Simulation summary

the Σ29 (520)[001] symmetric tilt grain boundary in fcc Ir was studied in r²SCAN, where its shortest Ir-Ir distance equals 2.37 Å.